Computed values

Compound & Space group & Method & Magnetization M [μB per atom] \\
\hline
CsAgPdCl$_6$ & F$\bar{4}$3m & r²SCAN & 0.00 \\
Ca2GaNbO6 & R3 & r²SCAN & 0.00 \\
LaBiO$_2$Te & P4/nmm & r2SCAN+rVV10 & 0.00 \\
MgGa$_2$Se$_2$S$_2$ & R$\bar{3}$m & r2SCAN+rVV10 & 0.00 \\
Ra$_2$Pd$_2$Ag & Immm & r²SCAN & 0.00 \\
CsAlSiS$_4$ & C2 & r2SCAN+rVV10 & 0.00 \\
La2Th2O4Te3 & I4/mmm & r²SCAN & 0.00 \\
RbAc2CuSeS3 & Cmcm & PBEsol & 0.00 \\